At the vdW-DF-C09 level, the (10-11) surface of ilmenite-type ZnSnO3 (13.1 Å film) shows an electron affinity χ of 5.3 eV.

According to DFT (r2SCAN), neutral interstitial N (N_i) in B6 Ca1 Cr2 (Immm, #71) (27-atom cell, from the pure elements) has a defect formation energy of 2.6 eV.

At the DFT (r2SCAN) level, Sn incorporated on the As sublattice (Sn_As) in Ag1 Al3 As2 Se2 (P-4m2, #115) (1 in 8) shows a cell length a of 3.998 Å, a cell length c of 12.11 Å, a mean dopant–neighbour distance over the 4 closest atoms of 2.609 Å and a relative variation of the volume per atom of 1.655 %.

According to DFT (r2SCAN), the (10-10) surface of Mo2GaC MAX phase (P63/mmc) (5.3 Å film) has a WF of 4.5 eV.

At the rev-vdW-DF2 level, a neutral Ga-on-Hf antisite (Ga_Hf) in Co2 Ga4 Hf3 (P3, #143) (27-atom cell, from the pure elements) (remark: doubtful: it includes the strain energy of another functional's geometry) shows a defect formation energy of 1.8 eV.

According to r2SCAN+SOC, the (10-11) surface of La2Pd6Sn (P-3m1) (7.7 Å film) has a surface energy σ of 1.1 J/m^2.

According to hybrid DFT (HSE06), the (010) surface of Cr1 F4 Na2 (P21/c, #14) (18.7 Å film) has a magnetic moment of 0.6 μB/atom.

At the hybrid DFT (HSE06) level, Zn incorporated on the Cu sublattice (Zn_Cu) in Ag3 Cu1 (P-6m2, #187) (1 in 9) shows a density of states within about 0.4 eV of the Fermi energy of 0.265 states/eV per atom.

According to DFT (r2SCAN), the (100) surface of D0a NbPt3 (9.1 Å film) has a density of states within about 0.2 eV of the Fermi energy of 0.588 states/eV per atom.

According to hybrid DFT (HSE06), the neutral Pt vacancy (V_Pt) in Au7 Pt1 (Fm-3m, #225) (32-atom cell) has a density of states within about 0.4 eV of the Fermi energy of 0.237 states/eV per atom.

At the HISS level, the (010) surface of ordered PbSnSe0.5Te1.5 (C2/m, #12) (6.7 Å film) (remark: doubtful: it includes the strain energy of another functional's geometry) shows a surface energy σ of 0.5 J/m^2.

At the hybrid DFT (HSE06) level, Rh incorporated on the Al sublattice (Rh_Al) in sodalite-type Ca4Al6O13 (1 in 12) (remark: doubtful: it includes the strain energy of another functional's geometry) shows a substitutional energy of 8.1 eV.

At the hybrid DFT (HSE06) level, a neutral Nb vacancy in TiNbZn2 (P4/mmm) (32-atom cell) shows a density of states within about 0.4 eV of the Fermi energy of 0.508 states/eV per atom.

At the DFT-LDA level, WSnS2Te2 (Cm) (remark: doubtful: it includes the strain energy of another functional's geometry) shows a formation energy from the elements of -0.2 eV per atom.

At the DFT (PBEsol) level, P incorporated on the O sublattice (P_O) (site 2 of 4) in Ca1 O4 Y1 (Cm, #8) (25% P) shows a density of states within about 0.4 eV of the Fermi energy of 0.316 states/eV per atom.

According to r2SCAN+SOC, the neutral Rb vacancy (V_Rb) in Fr1 Rb1 Sb3 (Fmmm, #69) (30-atom cell, from the pure elements) (remark: doubtful: it includes the strain energy of another functional's geometry) has a defect formation energy of 2.2 eV.

According to MVS, B1 Ga2 N2 P1 (Imm2, #44) has an electron effective mass m* of 0.34 m₀.

At the r2SCAN+D3(BJ) level, Ba1 I1 Te1 (C2/m, #12) shows a calculated largest gap near EF of 1.237 eV and a calculated E_gap (HOMO-LUMO) of 1.237 eV.

According to DFT (PBEsol), the (010) surface of TiPt (Pnma) (8.9 Å film) has a calculated energy gap of 0.0 eV.

At the TPSS level, Lu incorporated on the Sc sublattice (Lu_Sc) (14-fold site) in Mg5 Sc3 (Cmmm, #65) (1 in 12) (remark: doubtful: it includes the strain energy of another functional's geometry) shows a substitutional energy of -0.2 eV.

At the DFT (r2SCAN) level, Y2SiS (I41/amd) shows a cell length a of 5.705 Å and a cell length c of 11.45 Å.

According to rev-vdW-DF2, Ge4 Si1 Sn1 (Pm, #6) has a density of states within about 0.4 eV of the Fermi energy of 0.069 states/eV per atom.

According to HISS, N incorporated on the O sublattice (N_O) (next to 1 Cd and 5 Mg) in ordered Mg0.75Cd0.25O (Cmmm, #65) (1 in 16) has a calculated largest gap near EF of 2.849 eV, a calculated E_gap (HOMO-LUMO) of 2.849 eV, a total magnetization of the cell of 1 μ_B and a max. atomic spin moment ms of 0.666 μ_B.

At the PET-MAD-S 1.6 (machine-learned potential) level, Mo incorporated on the W sublattice (Mo_W) in Ta3 W2 (I4/mmm, #139) (1 in 10) shows a substitutional energy of -0.2 eV.

According to hybrid DFT (HSE06), the (10-11) surface of Ag6 Au7 (R-3m, #166) (9.3 Å film) has a calculated energy gap of 0.0 eV.

At the DFT (r2SCAN) level, GaAl4P4Sb (C2) shows a calculated energy gap of 1.0 eV.

According to hybrid DFT (HSE06), the (110) surface of Ag2 Ca1 Se4 Te1 (Imma, #74) (11.3 Å film) has a calculated energy gap of 0.2 eV.

At the PET-OMat-S (machine-learned potential) level, the neutral Ge vacancy (V_Ge) in C3 Ge1 Si4 (Pmn21, #31) (32-atom cell, from the pure elements) shows a defect formation energy of 0.7 eV.

At the HISS level, the (001) surface of Fe1 Ga1 Pt3 (C2/c, #15) (8.7 Å film) (remark: doubtful: it includes the strain energy of another functional's geometry) shows a surface energy σ of 1.5 J/m^2.

According to HISS, the (001) surface of Cr1 La1 S3 (Pnma, #62) (19.4 Å film) has an ionization potential (IP) of 5.3 eV.

According to DFT (PBEsol), the (0001) surface of Rh3 Ru4 (P63/m, #176) (6.4 Å film) has a WF of 5.3 eV.

At the SevenNet-0 (machine-learned potential) level, Co incorporated on the vanadium sublattice (Co_V) in tetragonal VIr (1 in 16) shows a substitutional energy of 0.5 eV.